- bare Ru(0001), band of the symmetric W-F stretch of F bonded to Ru and W (one mode per cell) at the reacting site before the step WF4* → WF3* + F* (earlier: WF6 dissociates at its bond to F, then the fragment gives F to the face), 1.0 nm² cell: r2SCAN+rVV10 mean length of the stretching bonds 1.938 Å, Cartesian force constant between the bond's two atoms (along the bond) 15.7 eV/Å²
- aqueous cleavage of the Ge-Ge bond of Ge(GeH3)3-GeH3 (a cluster model of germanium) by HF with H3O⁺, 3 extra explicit water molecules, etchant 1 M with components pre-complexed, dissociative route: ωB97M-V/SMD//B3LYP-D4 (remark: this method missed its lab check) electronic energy of the reactant complex relative to the separated reactants -30.9 kJ/mol, electronic energy of the first transition state relative to the separated reactants (Ge-Ge breaks and 2 H transfers) 122.1 kJ/mol, electronic energy of the intermediate relative to the separated reactants (with the bond broken and nothing in its place) 68.8 kJ/mol, electronic energy of the second transition state relative to the separated reactants (Ge-F forms and 2 H transfers) 69.8 kJ/mol, electronic energy of the product complex relative to the separated reactants -20.4 kJ/mol
- adsorbed B2H6 on bare Pd(111), non-dissociative adsorption, θ = 0.95 nm⁻²: r2SCAN+rVV10 (remark: at best metastable, as a reacted form is lower in r2SCAN+rVV10) shortest bond from adsorbate B to surface Pd 2.35 Å, shortest bond from adsorbate H to surface Pd 1.77 Å, largest change in B-H bond length on adsorption 0.084 Å
- gas-phase ligand exchange NbCp(CO)4 + Al(CH3)3 → Nb(CH3)(CO)4 + Al(CH3)2Cp: transition-state theory with Eckart tunneling on ωB97M-V//ωB97X-D3(BJ) (remark: not checked against measurements; part of the path wasn't followed, so the barrier may be higher) log10 of the rate constant in cm³ molecule⁻¹ s⁻¹ (100 °C, high-pressure limit) -43.0, log10 of the rate constant in cm³ molecule⁻¹ s⁻¹ (200 °C, high-pressure limit) -35.8, log10 of the rate constant in cm³ molecule⁻¹ s⁻¹ (300 °C, high-pressure limit) -32.1, log10 of the rate constant in cm³ molecule⁻¹ s⁻¹ (400 °C, high-pressure limit) -29.7
- gas-phase reaction MoCp2 + SiF(OH)(OSiH3)2 → MoH(OSiF(OSiH3)2)Cp2, second reactant: a molecular model of a silanol beside a fluoride; surface modeled: silica: ωB97X-D3(BJ) activation entropy at 298 K and 1 bar (from separated reactants, singlet path) -228.7 J/(mol K), zero-point contribution to the activation enthalpy (from separated reactants, singlet path) 0.9 kJ/mol
- Ge(110) covered by 1 ML H (one per top Ge atom), etch step (*Ge)(*GeH)2GeBr + Br2(g) → (*Ge)(*GeH)GeBr2 + *GeHBr (Br2 breaking the Ge-Ge chain bond), surface unit cell of 1.36 nm²: rev-vdW-DF2//r2SCAN+rVV10 (remark: not checked against measurements) reaction energy (from the separated reactants to the product, at the best site found) -0.18 eV
- 6-fold site of α-AlF3(01-12), reaction Al* + 3 F* + 2 H2O(g) → Al vacancy + AlF(OH)2(g) + 2 HF(g) at a top Al atom (originally bonded to 6 F), surface unit cell of 1.92 nm²: r2SCAN+rVV10 (remark: this method missed its lab check on which materials etch) overall reaction energy per atom removed 6.70 eV
- gaseous Sn(CH3)3Cl: ωB97X-D3(BJ) dipole moment 3.43 D
- Mg/Ag(100) (single adatom): RPBE (remark: the same calculation in r2SCAN+rVV10 missed its lab check on metal adatoms) adsorption energy from the free atom (negative if bound) -1.115 eV
- hydroxyl-covered monoclinic HfO2(-111) with OH densities of 2.3 nm⁻² (terminal) and 2.3 nm⁻² (bridging), C atom (bonded to H and 2 C) of intact adsorbed 2,2,6,6-tetramethyl-3,5-heptanedione (enol), surface concentration Γ = 0.57 nm⁻²: HSE06 ΔSCF on r2SCAN+rVV10 geometries (remark: its lab check passed, but had no case like this; at best metastable, as a reacted form is lower) core-level C 1s binding energy (from the vacuum level of the adsorbate-free surface, calibrated to one measured line) 289.97 eV
- α-aluminum(III) oxide in #167, complex of C at the Al position and Zn at the Al position, charge +3, spin 3/2, about C3 symmetry, nucleus: Al with 6 O at 1.84 to 2.00 Å, 1.86 Å from the atom with the most spin, mean of 3 alike: PBEsol on HSE06 geometries (remark: a state with opposed spins is lower; the ground state is unsure) quadrupole coupling eQVzz/h of ²⁷Al 2.53 MHz, net spin on the atom (in its Voronoi cell) -0.004 electrons
- second transition state for NH3-assisted hydrolysis of the Si–N bond in the SiCN cluster model Si(CH3)(NH2)2-NHSiH3 in aqueous solution, 3 further explicit waters, etchant at 1 mol/L, associative path; at this point: H transfer: ωB97M-V/SMD//B3LYP-D4 Si-N Wiberg bond order (bond to the leaving group) 0.73, intrinsic atomic orbital charge on the central Si 1.64 e, intrinsic atomic orbital charge on the leaving N -1.17 e
- wurtzite AlN in P63mc, Y on Al's site next to Zn on Al's site, charge 0, spin 1/2, about Cs symmetry, nucleus: Al with 4 N at 1.85 to 1.89 Å, 1.87 Å from the atom with the most spin, mean of 2 alike: hybrid DFT (HSE06) (remark: the isotropic part lacks core polarization) principal ²⁷Al hyperfine value (smallest in size) -22.1 MHz, principal ²⁷Al hyperfine value (middle in size) -23.6 MHz, principal ²⁷Al hyperfine value (largest in size) -24.2 MHz
- oxygen interstitial close to the SiO2/Si3N4 interface, on the a-Si3N4 side, 1.4 Å from interface 2, bonds to Si: 2 at charge +2, 2 at charge -2: hybrid DFT (HSE06) (remark: one site in one model; its depth differs with its charge; this method missed its lab check) isotropic N-14 hyperfine coupling of the atom with the most spin (charge state +1) 21.2 MHz
- beta-gallium sesquioxide in #12, Os at the Ga position, charge +2, spin 3/2, on the Ga site with 6 O at a mean 2.00 Å, about Cs symmetry, nucleus: Ga with 4 O at 1.81 to 1.90 Å, 3.41 Å from the atom with the most spin, mean of 2 alike: DD-PBE0 on HSE06 geometries quadrupole coupling eQVzz/h of ⁶⁹Ga 27.3 MHz, net spin on the atom (in its Voronoi cell) 0.007 electrons
- interstitial B at the metastable form of the coincidence interface of tetragonal MoSi2(110) with O-terminated α-quartz SiO2(0001), one solute per 1.59 nm² of interface, lattice-matched at 9:7 surface cells with a 19° twist, mismatch strain of 4.4% and 4% taken up by SiO2: RPBE (remark: not checked against measurements; an idealized interface, with no sites tried inside the SiO2; the partner has distorted; the clean interface may be only metastable) segregation energy from an interstitial site in bulk MoSi2 (negative if bound) (most stable site) -1.84 eV
- the gas-phase reaction Ru(Me-amd)2(CO)2 → Ru(Me-amd)2(CO) + CO, Me-amd: N,N'-dimethylacetamidinate: a collision-limit estimate on CCSD(T)//PBE0-D3(BJ) with Lindemann falloff (remark: not checked against measurements) log10 of an upper bound on the rate constant in s⁻¹ (300 °C, in 100 Pa of N2) 2.7
- one Hf atom on a free-standing octahedral (1T) TiS2 monolayer missing one S atom from its upper face: rev-vdW-DF2 on r2SCAN+rVV10 geometries (remark: the same calculation in r2SCAN+rVV10 missed its lab check; the atom pulls one of the sheet's from its place) binding energy (at its deepest site, against the free atom, positive if bound) 6.42 eV, energy relative to the free atom (at the transition state for passing through) -5.29 eV, energy relative to an adatom on the pristine sheet (at its deepest site) 0.25 eV, energy relative to an adatom on the pristine sheet (at the transition state for passing through) 1.37 eV
- iridium monosilicide (IrSi) in #62, I interstitial migration, I replacing Si at rest, the Si atom expelled, D along [100] (slowest direction): RPBE + harmonic transition-state theory on rescaled r2SCAN geometries and vibrations (remark: not checked against measurements; the lowest interstitial has a host atom off its site, which may take a high barrier to reach; the small cell strains the interstitial, raising its energy; the small cell strains the saddle, raising its energy; one saddle of the network is mostly a move of host atoms, with an assumed prefactor; a lower path may have been missed; most of the impurity would be trapped at vacancies, so a measured diffusivity would be lower; reaching this path from the most stable site may cost more) log10 of the diffusivity in m²/s (100 °C) -42.8, log10 of the diffusivity in m²/s (400 °C) -26.7, log10 of the diffusivity in m²/s (800 °C) -19.4, activation energy of diffusion (Arrhenius slope at 400 °C) 2.66 eV, log10 of the diffusion prefactor D0 in m²/s (400 °C) -6.7
- initially bare tetragonal SrTiO3(001), TiO2-ended, after replacing 0.8 O per nm² by 2 F each, 1.21 nm² cell: r2SCAN+rVV10 shift of the vacuum level from the unmodified surface (against the potential deep in the slab) 0.41 eV
- loss of one F atom from adsorbed MoOF4 to the Mo(110) surface, leaving MoOF3* and F*, at a CO precoverage of 10.7 per nm², 1.12 nm² surface supercell: rev-vdW-DF2 (remark: this method missed its lab check on clean surfaces' barriers; it binds differently on the clean surface) energy of the transition state less that on the clean surface, both relative to the gas 2.89 eV
- reaction Al(CH3)* → Al* + CH3* on Al-terminated γ-TiAl(110) precovered with 11.0 C per nm², 1.37 nm² surface supercell: optB88-vdW//rev-vdW-DF2 (remark: the same calculation in rev-vdW-DF2 missed its lab check on clean surfaces' barriers; the surface itself rearranges; the layer rearranges into a lower form than its reference; the layer has a lower arrangement that the search missed; the saddle has no imaginary mode on a rigid slab; counts from the reactant's rearranged layer; may include a further rebuilding of the surface) activation barrier from the adsorbed reactant 1.09 eV
- Au in Fm-3m, Y migration by the vacancy mechanism, on Au's site, paired with a vacancy of Au: DFT (r2SCAN) (remark: this method missed its lab check on differences between solutes) activation energy of diffusion with equilibrium vacancies 0.95 eV, activation energy of diffusion at a fixed vacancy concentration 0.52 eV
- near-interface Ga vacancy, HfO2 on (0001) GaN, 0.9 Å into GaN from interface 1, Ga-face GaN (0001) / HfO2, mixed 3 N, 1 O coordination: TASK (remark: one site in one model; the same calculation in HSE06 missed its lab check) transition level above valence band of GaN (-2/-3) 1.55 eV
- isolated Au adatom on a 1T-ZrS2 monolayer: DFT-PBEsol (remark: the same calculation in r2SCAN+rVV10 missed its lab check on barriers) hopping diffusion barrier in the easiest direction 0.365 eV
- [Ga(C9H6NO)(H2O)4]²⁺(aq), octahedral, singlet, ligand bound by 1 phenolic O and 1 ring N; ligand, in any protonation state: 8-hydroxyquinolinate: B3LYP-D4/C-PCM with no outer waters highest harmonic wavenumber 3795 cm-1
- trinickel silicide (Ni3Si) in #221, Be interstitial migration: DFT (r2SCAN) Bader charge of Be (in the lowest state) 1.48 e, magnetic moment of Be (in the lowest state) 0 μB, relaxation volume (in the lowest state) 12.5 Å³, shortest Be-Ni distance (in the lowest state) 1.91 Å, shortest Be-Si distance (in the lowest state) 2.13 Å
- reaction Ti(N(CH3)2)4* + H* → Ti(N(CH3)2)3* + HN(CH3)2* on Si/Ti-terminated C54-TiSi2(131) (axes a < b < c): harmonic transition-state theory on r2SCAN+rVV10//rev-vdW-DF2 (remark: the same calculation in rev-vdW-DF2 missed its lab check on barriers; only an estimate, as no saddle converged) log10 of the forward rate constant in s⁻¹ (200 °C, per site at unit coverages) 5.2, log10 of the forward rate constant in s⁻¹ (300 °C, per site at unit coverages) 6.9, log10 of the forward rate constant in s⁻¹ (400 °C, per site at unit coverages) 8.1, log10 of the backward rate constant in s⁻¹ (300 °C, per site at unit coverages) -11.3
- perovskite BaZrO3 with 2 La substituting for Ba and 1 Ba vacancy per 8 formula units, lowest in energy of the configurations tested, no applied stress, space group Pm: r2SCAN+rVV10 (remark: not checked against measurements) effective coordination number of Ba 10.5, largest displacement of Ba from its ideal site 0.08 Å, mean bond length of Zr 2.098 Å, shortest bond of Zr 2.053 Å, effective coordination number of Zr 6, largest displacement of Zr from its ideal site 0.05 Å
- In3AlAs4 in #215, Li at the In position, ordered alloy: r2SCAN+rVV10 (remark: the spin is unsure) unpaired electrons (charge 0) 2, unpaired electrons (charge -1) 1, unpaired electrons (charge -2) 0.0, local moment on the Li atom (charge 0, in its PAW sphere) 0.03 μB, local moment on the Li atom (charge -1, in its PAW sphere) 0.01 μB
- amorphous In-Ga-Zn-O (In:Ga:Zn = 4:2:3), In atom (bonded to 5 O; 3.79 Å from the defect) at an O vacancy holding one H (charge -1; as H on metal; the missing O was bonded to 2 In and 1 Ga; nearest metals In at 1.8 Å, In at 1.8 Å, Ga at 2.1 Å, In at 3.1 Å and Ga at 3.2 Å): DFT (r2SCAN) (remark: such values missed their lab check, which had only other elements; a learned potential made the glass; it may ionize in a larger cell; metals trap two of the electrons, and in HSE06 such forms are almost never as stable as charge +1) quadrupole coupling C_Q of ¹¹⁵In -286 MHz, field-gradient asymmetry η 0.38
- P substituting for Ru in amorphous Ru80P20, mean value over the sites sampled: PBEsol on r2SCAN geometries (remark: not checked against measurements; a learned potential made the glass) substitution energy (against bulk P and bulk Ru) -0.97 eV